First-principles data

[r²SCAN+U] rhombohedral CrTcCl6 (R3, rhombohedral): formation energy = -1.2 eV per atom